Simulation summary

Cl6 Cs2 Cu1 Ga1 (P3̄m1, #164) was studied in PBEsol, where its conduction-band effective mass equals 0.85 m_e.
Al3 As1 Sb2 (P3m1, #156) was studied in r2SCAN, where its conduction-band effective mass equals 0.12 m_e.
Mo1 Se3 Te1 W1 (P3m1, #156) (-3.6% biaxial (0001) strain at constant perpendicular cell length) was studied in r2SCAN+D3(BJ), where its conduction-band effective mass equals 0.49 m_e.
Within WC, Pt1 S4 Sn1 (P3m1, #156) (biaxially strained by +0.8% in the (0001) plane) is found to have a conduction-band effective mass of 0.54 m_e.
Within WC, Al1 As1 B2 P2 (P3m1, #156) (remark: doubtful) is found to have a conduction-band effective mass of 0.37 m_e.
Cd3 Se1 Te2 (Imm2, #44) (+3.6% [010]/[100] shear strain) was studied in PBEsol, where its conduction-band effective mass equals 0.05 m_e.
AlGa3AsP3 (R3m) was studied in PBEsol, where its conduction-band effective mass equals 0.33 m_e.
rutile TiO2 (P42/mnm) (-1.5% biaxial strain in the (001) plane) was studied in PBEsol (remark: doubtful), where its conduction-band effective mass equals 0.85 m_e. As measured, unstrained TiO2 (anatase, I41/amd) has an electron mass of 1 m_e (single crystal).
Within LDA, La5 O9 Y1 (R3, #146) is found to have a conduction-band effective mass of 1.20 m_e.
Cd1 Ge1 O4 Sn2 (Cm, #8) (pressurized to 3 GPa) was studied in rev-vdW-DF2, where its conduction-band effective mass equals 0.88 m_e.
Within r2SCAN, ordered Hf₀.₂₅Ti₀.₇₅O₂ (Pmmm, #47) (remark: doubtful) is found to have a conduction-band effective mass of 1.00 m_e.
ordered Sc₀.₆In₀.₄N (R3̄m, #166) (uniaxial [0001] strain of -1%) was studied in vdW-DF-C09, where its conduction-band effective mass equals 0.37 m_e.
Within rSCAN, Mg2SnGeO6 (R3) (+1% biaxial strain in the (0001) plane) is found to have a conduction-band effective mass of 0.31 m_e.
cubic ZrO2 (Fm-3m) (at 9 GPa) was studied in PBEsol, where its conduction-band effective mass equals 0.73 m_e.
HfSiO₄ (hafnium(IV) silicate) (Imm2, #44) (pressurized to 7.5 GPa) was studied in r2SCAN, where its conduction-band effective mass equals 0.63 m_e.
Within revPBE+D3(BJ), ordered Ga₀.₅Al₀.₅N (P3m1, #156) (biaxially strained by +1.6% in the (0001) plane) is found to have a conduction-band effective mass of 0.24 m_e.